Relaxed structures from a DFT study of an adlayer of atomic Al on Al-terminated D023-ZrAl3(110)

They can include metastable forms and reference structures, such as a clean host or a free molecule. Learned potentials proposed many of the starting structures, and made any amorphous part.

A slab (Al75Zr18), relaxed in rev-vdW-DF2 with the first 48 atoms held:
93
Lattice="12.1265 0 0 -0.2084 12.1247 0 0 0 25" pbc="T T F"
Al 6.063 0 6
Al 0.993 1.01 6
Al 8.05 2.021 6
Al 2.979 3.031 6
Al 10.036 4.042 6
Al 4.966 5.052 6
Al -0.104 6.062 6
Al 6.952 7.073 6
Al 1.882 8.083 6
Al 8.938 9.094 6
Al 3.869 10.104 6
Al 10.925 11.114 6
Al 3.529 0.505 7.417
Zr 10.662 1.439 7.417
Zr 5.437 2.602 7.417
Al 0.444 3.537 7.417
Al 7.502 4.546 7.417
Zr 2.508 5.481 7.417
Zr 9.41 6.644 7.417
Al 4.416 7.579 7.417
Al 11.474 8.588 7.417
Zr 6.481 9.523 7.417
Zr 1.256 10.685 7.417
Al 8.389 11.62 7.417
Al 6.063 0 8.834
Al 0.993 1.01 8.834
Al 8.05 2.021 8.834
Al 2.979 3.031 8.834
Al 10.036 4.042 8.834
Al 4.966 5.052 8.834
Al -0.104 6.062 8.834
Al 6.952 7.073 8.834
Al 1.882 8.083 8.834
Al 8.938 9.094 8.834
Al 3.869 10.104 8.834
Al 10.925 11.114 8.834
Zr 3.451 0.581 10.25
Al 10.584 1.516 10.25
Al 5.515 2.525 10.25
Zr 0.522 3.46 10.25
Zr 7.423 4.623 10.25
Al 2.43 5.558 10.25
Al 9.488 6.567 10.25
Zr 4.495 7.502 10.25
Zr 11.396 8.665 10.25
Al 6.403 9.599 10.25
Al 1.334 10.608 10.25
Zr 8.467 11.543 10.25
Al 6.068 0.021 11.603
Al 8.049 2.026 11.59
Al 10.03 4.042 11.59
Al 12.001 6.058 11.603
Al 1.874 8.095 11.624
Al 3.857 10.112 11.623
Al 1.014 1.018 11.721
Al 2.984 3.027 11.715
Al 4.98 5.064 11.712
Al 6.94 7.058 11.712
Al 8.943 9.089 11.715
Al 10.917 11.094 11.721
Zr 10.662 1.439 13.027
Zr 5.471 2.597 13.02
Zr 9.415 6.61 13.02
Zr 2.523 5.497 13.06
Zr 6.465 9.508 13.06
Al 3.528 0.566 13.233
Al 7.475 4.571 13.227
Al 11.413 8.588 13.233
Zr 1.234 10.707 13.178
Al 0.508 3.515 13.272
Al 4.497 7.499 13.323
Al 8.412 11.556 13.272
Al 8.091 1.927 14.252
Al 10.13 4.002 14.252
Al -0.047 6.004 14.307
Al 1.987 7.981 14.331
Al 3.972 10.001 14.329
Al 5.913 12.068 14.308
Al 1.033 1.167 14.603
Al 2.941 3.129 14.565
Al 4.947 5.09 14.617
Al 6.914 7.09 14.616
Al 8.84 9.13 14.565
Al 10.768 11.073 14.603
Al 4.482 1.407 15.881
Al 10.694 1.415 15.906
Al 6.381 3.168 15.937
Al 8.861 5.69 15.937
Al 10.589 7.619 15.88
Al 0.412 9.392 15.902
Al 2.535 11.552 15.903
Al 8.936 3.134 16.602
Al 0.121 11.801 16.809

A slab (Al75Zr18), relaxed in rev-vdW-DF2 with the first 48 atoms held:
93
Lattice="12.1265 0 0 -0.2084 12.1247 0 0 0 25" pbc="T T F"
Al 6.063 0 6
Al 0.993 1.01 6
Al 8.05 2.021 6
Al 2.979 3.031 6
Al 10.036 4.042 6
Al 4.966 5.052 6
Al -0.104 6.062 6
Al 6.952 7.073 6
Al 1.882 8.083 6
Al 8.938 9.094 6
Al 3.869 10.104 6
Al 10.925 11.114 6
Al 3.529 0.505 7.417
Zr 10.662 1.439 7.417
Zr 5.437 2.602 7.417
Al 0.444 3.537 7.417
Al 7.502 4.546 7.417
Zr 2.508 5.481 7.417
Zr 9.41 6.644 7.417
Al 4.416 7.579 7.417
Al 11.474 8.588 7.417
Zr 6.481 9.523 7.417
Zr 1.256 10.685 7.417
Al 8.389 11.62 7.417
Al 6.063 0 8.834
Al 0.993 1.01 8.834
Al 8.05 2.021 8.834
Al 2.979 3.031 8.834
Al 10.036 4.042 8.834
Al 4.966 5.052 8.834
Al -0.104 6.062 8.834
Al 6.952 7.073 8.834
Al 1.882 8.083 8.834
Al 8.938 9.094 8.834
Al 3.869 10.104 8.834
Al 10.925 11.114 8.834
Zr 3.451 0.581 10.25
Al 10.584 1.516 10.25
Al 5.515 2.525 10.25
Zr 0.522 3.46 10.25
Zr 7.423 4.623 10.25
Al 2.43 5.558 10.25
Al 9.488 6.567 10.25
Zr 4.495 7.502 10.25
Zr 11.396 8.665 10.25
Al 6.403 9.599 10.25
Al 1.334 10.608 10.25
Zr 8.467 11.543 10.25
Al 6.066 0.016 11.623
Al 8.052 2.027 11.631
Al 10.03 4.051 11.611
Al 12.008 6.065 11.626
Al 1.882 8.091 11.613
Al 3.872 10.101 11.575
Al 1.008 1.009 11.699
Al 2.98 3.017 11.712
Al 4.969 5.057 11.73
Al 6.943 7.067 11.727
Al 8.945 9.098 11.726
Al 10.926 11.114 11.7
Zr 10.656 1.448 13.022
Al 0.471 3.514 13.05
Al 8.389 11.6 13.038
Zr 2.488 5.487 13.068
Zr 9.427 6.638 13.062
Zr 6.463 9.538 13.054
Zr 1.239 10.68 13.142
Zr 5.461 2.601 13.158
Al 7.466 4.615 13.194
Al 11.417 8.618 13.2
Al 4.429 7.569 13.253
Al 3.447 0.593 13.393
Al 3.895 10.123 14.235
Al 10.06 3.975 14.328
Al 1.99 8.046 14.332
Al 5.832 12.096 14.339
Al 8.101 1.89 14.388
Al -0.025 6.047 14.365
Al 0.973 1.006 14.566
Al 2.906 3.068 14.578
Al 4.857 5.17 14.616
Al 6.752 7.182 14.586
Al 10.822 11.183 14.603
Al 8.808 9.114 14.669
Al 8.452 5.648 15.743
Al 0.444 3.361 15.753
Al 6.584 3.565 15.757
Al 0.284 9.446 15.754
Al 8.306 11.522 15.783
Al 10.514 1.353 16.046
Al 10.54 7.587 15.968
Al 10.848 5.087 16.827
Al 8.896 3.229 16.994

A slab (Al75Zr18), relaxed in rev-vdW-DF2 with the first 48 atoms held:
93
Lattice="12.1265 0 0 -0.2084 12.1247 0 0 0 25" pbc="T T F"
Al 6.063 0 6
Al 0.993 1.01 6
Al 8.05 2.021 6
Al 2.979 3.031 6
Al 10.036 4.042 6
Al 4.966 5.052 6
Al -0.104 6.062 6
Al 6.952 7.073 6
Al 1.882 8.083 6
Al 8.938 9.094 6
Al 3.869 10.104 6
Al 10.925 11.114 6
Al 3.529 0.505 7.417
Zr 10.662 1.439 7.417
Zr 5.437 2.602 7.417
Al 0.444 3.537 7.417
Al 7.502 4.546 7.417
Zr 2.508 5.481 7.417
Zr 9.41 6.644 7.417
Al 4.416 7.579 7.417
Al 11.474 8.588 7.417
Zr 6.481 9.523 7.417
Zr 1.256 10.685 7.417
Al 8.389 11.62 7.417
Al 6.063 0 8.834
Al 0.993 1.01 8.834
Al 8.05 2.021 8.834
Al 2.979 3.031 8.834
Al 10.036 4.042 8.834
Al 4.966 5.052 8.834
Al -0.104 6.062 8.834
Al 6.952 7.073 8.834
Al 1.882 8.083 8.834
Al 8.938 9.094 8.834
Al 3.869 10.104 8.834
Al 10.925 11.114 8.834
Zr 3.451 0.581 10.25
Al 10.584 1.516 10.25
Al 5.515 2.525 10.25
Zr 0.522 3.46 10.25
Zr 7.423 4.623 10.25
Al 2.43 5.558 10.25
Al 9.488 6.567 10.25
Zr 4.495 7.502 10.25
Zr 11.396 8.665 10.25
Al 6.403 9.599 10.25
Al 1.334 10.608 10.25
Zr 8.467 11.543 10.25
Al 8.038 2.017 11.54
Al 6.065 0.016 11.633
Al 10.031 4.043 11.637
Al 12.002 6.063 11.61
Al 1.869 8.101 11.622
Al 3.855 10.115 11.613
Al 1.015 1.015 11.707
Al 2.991 3.023 11.725
Al 4.978 5.067 11.723
Al 6.944 7.069 11.702
Al 8.944 9.093 11.704
Al 10.921 11.097 11.699
Zr 10.657 1.444 13.001
Zr 9.424 6.624 13.027
Zr 6.456 9.511 13.044
Zr 5.49 2.599 13.081
Zr 2.513 5.502 13.076
Al 3.516 0.564 13.223
Al 7.517 4.592 13.21
Al 11.391 8.611 13.229
Zr 1.226 10.703 13.161
Al 8.416 11.553 13.217
Al 0.485 3.524 13.262
Al 4.481 7.521 13.351
Al 8.109 1.971 14.136
Al -0.043 6.01 14.316
Al 1.944 8.041 14.331
Al 3.921 10.047 14.318
Al 10.143 3.926 14.386
Al 5.933 11.991 14.372
Al 10.753 11.127 14.538
Al 0.933 1.186 14.55
Al 2.923 3.078 14.593
Al 4.899 5.11 14.603
Al 6.93 7.122 14.56
Al 8.85 9.155 14.559
Al 6.777 3.61 15.826
Al 10.153 1.352 15.931
Al 4.739 1.542 15.92
Al 10.445 7.468 15.897
Al 0.192 9.417 15.944
Al 2.511 11.85 15.909
Al 8.696 5.505 15.962
Al 7.315 1.083 16.499
Al -0.028 11.925 16.753

A slab (Al78Zr18), relaxed in rev-vdW-DF2 with the first 48 atoms held:
96
Lattice="12.1265 0 0 -0.2084 12.1247 0 0 0 25" pbc="T T F"
Al 6.063 0 6
Al 0.993 1.01 6
Al 8.05 2.021 6
Al 2.979 3.031 6
Al 10.036 4.042 6
Al 4.966 5.052 6
Al -0.104 6.062 6
Al 6.952 7.073 6
Al 1.882 8.083 6
Al 8.938 9.094 6
Al 3.869 10.104 6
Al 10.925 11.114 6
Al 3.529 0.505 7.417
Zr 10.662 1.439 7.417
Zr 5.437 2.602 7.417
Al 0.444 3.537 7.417
Al 7.502 4.546 7.417
Zr 2.508 5.481 7.417
Zr 9.41 6.644 7.417
Al 4.416 7.579 7.417
Al 11.474 8.588 7.417
Zr 6.481 9.523 7.417
Zr 1.256 10.685 7.417
Al 8.389 11.62 7.417
Al 6.063 0 8.834
Al 0.993 1.01 8.834
Al 8.05 2.021 8.834
Al 2.979 3.031 8.834
Al 10.036 4.042 8.834
Al 4.966 5.052 8.834
Al -0.104 6.062 8.834
Al 6.952 7.073 8.834
Al 1.882 8.083 8.834
Al 8.938 9.094 8.834
Al 3.869 10.104 8.834
Al 10.925 11.114 8.834
Zr 3.451 0.581 10.25
Al 10.584 1.516 10.25
Al 5.515 2.525 10.25
Zr 0.522 3.46 10.25
Zr 7.423 4.623 10.25
Al 2.43 5.558 10.25
Al 9.488 6.567 10.25
Zr 4.495 7.502 10.25
Zr 11.396 8.665 10.25
Al 6.403 9.599 10.25
Al 1.334 10.608 10.25
Zr 8.467 11.543 10.25
Al 6.07 0.004 11.585
Al 8.046 2.014 11.584
Al 10.013 4.044 11.602
Al 12.008 6.067 11.609
Al 1.877 8.098 11.609
Al 3.866 10.127 11.601
Al 1.001 1.024 11.708
Al 2.985 3.021 11.724
Al 4.976 5.047 11.725
Al 6.938 7.065 11.708
Al 8.941 9.089 11.677
Al 10.928 11.111 11.678
Zr 10.652 1.445 13.083
Zr 5.476 2.564 13.101
Zr 2.492 5.497 13.058
Zr 9.407 6.623 13.062
Zr 6.476 9.533 13.083
Zr 1.277 10.689 13.062
Al 3.474 0.541 13.184
Al 7.464 4.601 13.184
Al 11.475 8.588 13.192
Al 8.422 11.588 13.175
Al 0.498 3.488 13.338
Al 4.467 7.526 13.339
Al 8.107 2.065 14.235
Al 5.812 12.067 14.235
Al 10.1 4.01 14.302
Al -0.047 6.003 14.32
Al 1.943 8.028 14.32
Al 3.902 10.04 14.302
Al 8.998 9.139 14.429
Al 10.883 11.058 14.432
Al 1.024 1.123 14.588
Al 2.927 3.139 14.598
Al 4.856 5.102 14.6
Al 6.84 7.039 14.587
Al 4.288 1.258 15.88
Al 6.763 3.775 15.88
Al 9.565 0.607 15.975
Al 8.675 5.656 15.976
Al 10.566 7.561 15.981
Al 0.361 9.516 15.982
Al 7.302 10.64 15.974
Al 2.233 11.438 15.976
Al 6.875 1.191 16.525
Al 7.953 8.167 16.797
Al 11.839 12.116 16.802
Al 9.884 10.154 16.986

A slab (Al78Zr18), relaxed in rev-vdW-DF2 with the first 48 atoms held:
96
Lattice="12.1265 0 0 -0.2084 12.1247 0 0 0 25" pbc="T T F"
Al 6.063 0 6
Al 0.993 1.01 6
Al 8.05 2.021 6
Al 2.979 3.031 6
Al 10.036 4.042 6
Al 4.966 5.052 6
Al -0.104 6.062 6
Al 6.952 7.073 6
Al 1.882 8.083 6
Al 8.938 9.094 6
Al 3.869 10.104 6
Al 10.925 11.114 6
Al 3.529 0.505 7.417
Zr 10.662 1.439 7.417
Zr 5.437 2.602 7.417
Al 0.444 3.537 7.417
Al 7.502 4.546 7.417
Zr 2.508 5.481 7.417
Zr 9.41 6.644 7.417
Al 4.416 7.579 7.417
Al 11.474 8.588 7.417
Zr 6.481 9.523 7.417
Zr 1.256 10.685 7.417
Al 8.389 11.62 7.417
Al 6.063 0 8.834
Al 0.993 1.01 8.834
Al 8.05 2.021 8.834
Al 2.979 3.031 8.834
Al 10.036 4.042 8.834
Al 4.966 5.052 8.834
Al -0.104 6.062 8.834
Al 6.952 7.073 8.834
Al 1.882 8.083 8.834
Al 8.938 9.094 8.834
Al 3.869 10.104 8.834
Al 10.925 11.114 8.834
Zr 3.451 0.581 10.25
Al 10.584 1.516 10.25
Al 5.515 2.525 10.25
Zr 0.522 3.46 10.25
Zr 7.423 4.623 10.25
Al 2.43 5.558 10.25
Al 9.488 6.567 10.25
Zr 4.495 7.502 10.25
Zr 11.396 8.665 10.25
Al 6.403 9.599 10.25
Al 1.334 10.608 10.25
Zr 8.467 11.543 10.25
Al 6.072 -0.001 11.609
Al 8.041 2.015 11.551
Al 10.022 4.054 11.618
Al 12.003 6.067 11.622
Al 3.876 10.117 11.63
Al 1.013 1.023 11.715
Al 2.969 3.046 11.729
Al 4.964 5.048 11.724
Al 6.94 7.075 11.702
Al 1.878 8.091 11.694
Al 8.951 9.115 11.692
Al 10.935 11.112 11.683
Zr 9.384 6.651 12.992
Zr 10.659 1.457 13.069
Zr 5.448 2.571 13.09
Al 7.469 4.594 13.12
Al 4.494 7.56 13.102
Zr 6.513 9.534 13.085
Zr 1.276 10.679 13.088
Al 3.499 0.535 13.24
Zr 2.519 5.537 13.18
Al 11.408 8.61 13.15
Al 8.472 11.555 13.214
Al 0.483 3.504 13.348
Al 8.092 2.035 14.169
Al 10.008 3.992 14.343
Al 11.923 5.977 14.339
Al 3.854 9.998 14.339
Al 5.89 12.061 14.303
Al 10.936 11.084 14.477
Al 0.944 1.063 14.576
Al 2.905 3.052 14.584
Al 6.991 7.003 14.645
Al 1.573 8.087 14.553
Al 8.982 9.067 14.591
Al 4.979 4.966 14.692
Al 3.717 7.079 15.691
Al 9.801 0.787 15.883
Al 4.568 1.486 15.909
Al 7.281 4.025 15.893
Al 9.195 5.981 16.002
Al 2.567 11.692 15.97
Al 11.006 7.852 16.055
Al 5.6 8.872 16.071
Al 0.586 10.038 16.229
Al 7.428 10.686 16.228
Al 7.114 1.301 16.545
Al 10.025 10.291 16.912

A slab (Al78Zr18), relaxed in rev-vdW-DF2 with the first 48 atoms held:
96
Lattice="12.1265 0 0 -0.2084 12.1247 0 0 0 25" pbc="T T F"
Al 6.063 0 6
Al 0.993 1.01 6
Al 8.05 2.021 6
Al 2.979 3.031 6
Al 10.036 4.042 6
Al 4.966 5.052 6
Al -0.104 6.062 6
Al 6.952 7.073 6
Al 1.882 8.083 6
Al 8.938 9.094 6
Al 3.869 10.104 6
Al 10.925 11.114 6
Al 3.529 0.505 7.417
Zr 10.662 1.439 7.417
Zr 5.437 2.602 7.417
Al 0.444 3.537 7.417
Al 7.502 4.546 7.417
Zr 2.508 5.481 7.417
Zr 9.41 6.644 7.417
Al 4.416 7.579 7.417
Al 11.474 8.588 7.417
Zr 6.481 9.523 7.417
Zr 1.256 10.685 7.417
Al 8.389 11.62 7.417
Al 6.063 0 8.834
Al 0.993 1.01 8.834
Al 8.05 2.021 8.834
Al 2.979 3.031 8.834
Al 10.036 4.042 8.834
Al 4.966 5.052 8.834
Al -0.104 6.062 8.834
Al 6.952 7.073 8.834
Al 1.882 8.083 8.834
Al 8.938 9.094 8.834
Al 3.869 10.104 8.834
Al 10.925 11.114 8.834
Zr 3.451 0.581 10.25
Al 10.584 1.516 10.25
Al 5.515 2.525 10.25
Zr 0.522 3.46 10.25
Zr 7.423 4.623 10.25
Al 2.43 5.558 10.25
Al 9.488 6.567 10.25
Zr 4.495 7.502 10.25
Zr 11.396 8.665 10.25
Al 6.403 9.599 10.25
Al 1.334 10.608 10.25
Zr 8.467 11.543 10.25
Al 8.07 2.016 11.608
Al 10.041 4.021 11.608
Al -0.084 6.058 11.608
Al 1.887 8.062 11.608
Al 3.889 10.099 11.608
Al 5.86 12.104 11.608
Al 0.996 1.011 11.715
Al 2.98 3.029 11.714
Al 4.969 5.052 11.715
Al 6.952 7.07 11.714
Al 8.941 9.094 11.714
Al 10.925 11.112 11.714
Al 3.547 0.486 13.02
Al 7.52 4.528 13.02
Al 11.492 8.57 13.02
Zr 10.655 1.447 13.119
Zr 5.456 2.583 13.076
Zr 2.501 5.488 13.118
Zr 9.429 6.625 13.076
Zr 6.474 9.53 13.119
Zr 1.275 10.666 13.076
Al 0.526 3.457 13.24
Al 4.498 7.498 13.24
Al 8.471 11.54 13.24
Al 6.073 0.065 14.331
Al 7.985 2.009 14.331
Al 10.046 4.107 14.331
Al 11.958 6.051 14.331
Al 1.892 8.147 14.331
Al 3.804 10.092 14.331
Al 1.057 0.899 14.628
Al 3.091 2.964 14.626
Al 5.03 4.941 14.627
Al 7.063 7.006 14.627
Al 9.003 8.984 14.627
Al 11.036 11.047 14.625
Al 3.469 0.558 15.711
Al 7.44 4.599 15.711
Al 11.414 8.642 15.709
Al 9.502 0.435 15.902
Al 11.65 2.622 15.904
Al 1.35 4.476 15.902
Al 3.496 6.661 15.904
Al 5.319 8.517 15.902
Al 7.468 10.704 15.904
Al 9.184 2.895 16.63
Al 1.03 6.937 16.632
Al 5.002 10.979 16.63

A slab (Al81Zr18), relaxed in rev-vdW-DF2 with the first 48 atoms held:
99
Lattice="12.1265 0 0 -0.2084 12.1247 0 0 0 25" pbc="T T F"
Al 6.063 0 6
Al 0.993 1.01 6
Al 8.05 2.021 6
Al 2.979 3.031 6
Al 10.036 4.042 6
Al 4.966 5.052 6
Al -0.104 6.062 6
Al 6.952 7.073 6
Al 1.882 8.083 6
Al 8.938 9.094 6
Al 3.869 10.104 6
Al 10.925 11.114 6
Al 3.529 0.505 7.417
Zr 10.662 1.439 7.417
Zr 5.437 2.602 7.417
Al 0.444 3.537 7.417
Al 7.502 4.546 7.417
Zr 2.508 5.481 7.417
Zr 9.41 6.644 7.417
Al 4.416 7.579 7.417
Al 11.474 8.588 7.417
Zr 6.481 9.523 7.417
Zr 1.256 10.685 7.417
Al 8.389 11.62 7.417
Al 6.063 0 8.834
Al 0.993 1.01 8.834
Al 8.05 2.021 8.834
Al 2.979 3.031 8.834
Al 10.036 4.042 8.834
Al 4.966 5.052 8.834
Al -0.104 6.062 8.834
Al 6.952 7.073 8.834
Al 1.882 8.083 8.834
Al 8.938 9.094 8.834
Al 3.869 10.104 8.834
Al 10.925 11.114 8.834
Zr 3.451 0.581 10.25
Al 10.584 1.516 10.25
Al 5.515 2.525 10.25
Zr 0.522 3.46 10.25
Zr 7.423 4.623 10.25
Al 2.43 5.558 10.25
Al 9.488 6.567 10.25
Zr 4.495 7.502 10.25
Zr 11.396 8.665 10.25
Al 6.403 9.599 10.25
Al 1.334 10.608 10.25
Zr 8.467 11.543 10.25
Al 6.056 0.005 11.592
Al 8.037 2.016 11.584
Al 10.028 4.04 11.597
Al 12.02 6.071 11.624
Al 1.886 8.091 11.575
Al 3.866 10.107 11.592
Al 1 1.009 11.718
Al 2.979 3.028 11.717
Al 4.972 5.054 11.714
Al 6.954 7.069 11.703
Al 8.945 9.1 11.689
Al 10.923 11.111 11.686
Zr 10.65 1.446 13.077
Zr 5.449 2.597 13.11
Zr 2.498 5.492 13.077
Zr 9.426 6.629 13.056
Zr 6.472 9.533 13.082
Zr 1.258 10.663 13.114
Al 3.468 0.567 13.217
Al 0.472 3.511 13.248
Al 7.462 4.59 13.208
Al 4.497 7.509 13.203
Al 11.441 8.6 13.17
Al 8.417 11.58 13.161
Al 1.891 8.034 14.232
Al 8.113 2 14.256
Al 10.01 4.04 14.297
Al 3.911 10.097 14.273
Al 5.867 12.08 14.272
Al 12.007 6.11 14.37
Al 8.965 9.12 14.499
Al 10.845 11.114 14.496
Al 0.942 1.02 14.617
Al 2.944 3.05 14.591
Al 4.962 5.11 14.623
Al 6.999 7.034 14.581
Al 6.681 3.603 15.949
Al 0.238 9.459 15.902
Al 4.546 1.479 15.976
Al 11.538 2.726 16.041
Al 5.37 8.482 16.04
Al 2.462 11.689 15.956
Al 1.324 4.587 16.06
Al 8.63 5.477 16.082
Al 3.186 6.43 16.102
Al 10.371 7.432 16.109
Al 7.179 10.392 16.11
Al 9.828 0.742 16.172
Al 7.111 1 16.579
Al 2.776 9.111 16.572
Al 9.86 10.129 16.885

A slab (Al81Zr18), relaxed in rev-vdW-DF2 with the first 48 atoms held:
99
Lattice="12.1265 0 0 -0.2084 12.1247 0 0 0 25" pbc="T T F"
Al 6.063 0 6
Al 0.993 1.01 6
Al 8.05 2.021 6
Al 2.979 3.031 6
Al 10.036 4.042 6
Al 4.966 5.052 6
Al -0.104 6.062 6
Al 6.952 7.073 6
Al 1.882 8.083 6
Al 8.938 9.094 6
Al 3.869 10.104 6
Al 10.925 11.114 6
Al 3.529 0.505 7.417
Zr 10.662 1.439 7.417
Zr 5.437 2.602 7.417
Al 0.444 3.537 7.417
Al 7.502 4.546 7.417
Zr 2.508 5.481 7.417
Zr 9.41 6.644 7.417
Al 4.416 7.579 7.417
Al 11.474 8.588 7.417
Zr 6.481 9.523 7.417
Zr 1.256 10.685 7.417
Al 8.389 11.62 7.417
Al 6.063 0 8.834
Al 0.993 1.01 8.834
Al 8.05 2.021 8.834
Al 2.979 3.031 8.834
Al 10.036 4.042 8.834
Al 4.966 5.052 8.834
Al -0.104 6.062 8.834
Al 6.952 7.073 8.834
Al 1.882 8.083 8.834
Al 8.938 9.094 8.834
Al 3.869 10.104 8.834
Al 10.925 11.114 8.834
Zr 3.451 0.581 10.25
Al 10.584 1.516 10.25
Al 5.515 2.525 10.25
Zr 0.522 3.46 10.25
Zr 7.423 4.623 10.25
Al 2.43 5.558 10.25
Al 9.488 6.567 10.25
Zr 4.495 7.502 10.25
Zr 11.396 8.665 10.25
Al 6.403 9.599 10.25
Al 1.334 10.608 10.25
Zr 8.467 11.543 10.25
Al 6.064 0.018 11.586
Al 8.04 2.03 11.616
Al 10.026 4.051 11.617
Al 12.004 6.062 11.587
Al 1.869 8.083 11.633
Al 3.869 10.117 11.632
Al 0.996 1.011 11.703
Al 2.971 3.011 11.717
Al 4.975 5.05 11.718
Al 6.955 7.063 11.718
Al 8.959 9.101 11.717
Al 10.924 11.111 11.704
Zr 2.49 5.484 13.016
Zr 6.478 9.542 13.015
Zr 10.653 1.449 13.124
Zr 5.425 2.608 13.132
Zr 9.404 6.656 13.134
Al 4.439 7.556 13.124
Zr 1.284 10.659 13.057
Al 3.49 0.534 13.229
Al 0.479 3.502 13.185
Al 11.446 8.624 13.229
Al 8.426 11.585 13.184
Al 7.425 4.622 13.255
Al 8.084 1.991 14.311
Al 10.063 4.006 14.312
Al -0.024 6.054 14.251
Al 5.862 12.046 14.25
Al 1.943 8.043 14.403
Al 3.91 10.044 14.4
Al 1.016 1.02 14.529
Al 10.916 11.091 14.527
Al 2.851 3.174 14.626
Al 8.793 9.22 14.628
Al 4.847 5.158 14.683
Al 6.844 7.189 14.686
Al 4.488 1.512 15.925
Al 6.594 3.537 15.948
Al 8.491 5.467 15.95
Al 10.495 7.617 15.918
Al 4.333 7.664 15.958
Al 0.469 9.603 16.024
Al 2.329 11.494 16.024
Al 2.136 5.674 16.074
Al 6.279 9.891 16.07
Al 9.681 0.582 16.219
Al 11.505 2.442 16.224
Al 6.983 0.835 16.584
Al 11.195 5.132 16.584
Al 1.989 1.972 16.884
Al 9.983 10.101 16.885

A slab (Al81Zr18), relaxed in rev-vdW-DF2 with the first 48 atoms held:
99
Lattice="12.1265 0 0 -0.2084 12.1247 0 0 0 25" pbc="T T F"
Al 6.063 0 6
Al 0.993 1.01 6
Al 8.05 2.021 6
Al 2.979 3.031 6
Al 10.036 4.042 6
Al 4.966 5.052 6
Al -0.104 6.062 6
Al 6.952 7.073 6
Al 1.882 8.083 6
Al 8.938 9.094 6
Al 3.869 10.104 6
Al 10.925 11.114 6
Al 3.529 0.505 7.417
Zr 10.662 1.439 7.417
Zr 5.437 2.602 7.417
Al 0.444 3.537 7.417
Al 7.502 4.546 7.417
Zr 2.508 5.481 7.417
Zr 9.41 6.644 7.417
Al 4.416 7.579 7.417
Al 11.474 8.588 7.417
Zr 6.481 9.523 7.417
Zr 1.256 10.685 7.417
Al 8.389 11.62 7.417
Al 6.063 0 8.834
Al 0.993 1.01 8.834
Al 8.05 2.021 8.834
Al 2.979 3.031 8.834
Al 10.036 4.042 8.834
Al 4.966 5.052 8.834
Al -0.104 6.062 8.834
Al 6.952 7.073 8.834
Al 1.882 8.083 8.834
Al 8.938 9.094 8.834
Al 3.869 10.104 8.834
Al 10.925 11.114 8.834
Zr 3.451 0.581 10.25
Al 10.584 1.516 10.25
Al 5.515 2.525 10.25
Zr 0.522 3.46 10.25
Zr 7.423 4.623 10.25
Al 2.43 5.558 10.25
Al 9.488 6.567 10.25
Zr 4.495 7.502 10.25
Zr 11.396 8.665 10.25
Al 6.403 9.599 10.25
Al 1.334 10.608 10.25
Zr 8.467 11.543 10.25
Al 6.057 0.002 11.595
Al 8.044 2.017 11.6
Al 10.04 4.037 11.6
Al -0.1 6.065 11.594
Al 1.884 8.088 11.587
Al 3.858 10.097 11.591
Al 0.991 1.022 11.712
Al 2.982 3.035 11.688
Al 4.982 5.05 11.711
Al 6.963 7.066 11.71
Al 8.948 9.107 11.699
Al 10.914 11.116 11.694
Zr 10.633 1.444 13.087
Zr 5.438 2.574 13.078
Zr 2.53 5.493 13.122
Zr 9.451 6.653 13.076
Zr 6.47 9.535 13.058
Zr 1.258 10.686 13.107
Al 3.494 0.527 13.194
Al 0.45 3.514 13.198
Al 4.538 7.49 13.249
Al 11.417 8.665 13.204
Al 8.376 11.624 13.175
Al 7.484 4.578 13.274
Al 8.044 2.088 14.303
Al 9.942 4.05 14.297
Al -0.092 6.12 14.271
Al 1.848 8.073 14.25
Al 3.919 10.101 14.259
Al 5.837 12.105 14.285
Al 2.908 2.94 14.469
Al 8.911 9.145 14.518
Al 10.822 11.138 14.499
Al 0.957 1.077 14.56
Al 5.166 5.034 14.598
Al 7.046 6.99 14.576
Al 1.37 4.607 15.944
Al 3.381 6.554 15.914
Al 0.318 9.608 15.933
Al 2.444 11.68 15.903
Al 11.451 2.602 16.043
Al 10.487 7.637 16.017
Al 5.46 8.567 15.975
Al 9.655 0.72 16.137
Al 4.471 1.462 16.15
Al 7.192 10.542 16.093
Al 7.008 1.088 16.584
Al 10.855 5.152 16.585
Al 2.849 9.121 16.564
Al 3.886 4.07 16.742
Al 9.884 10.19 16.904
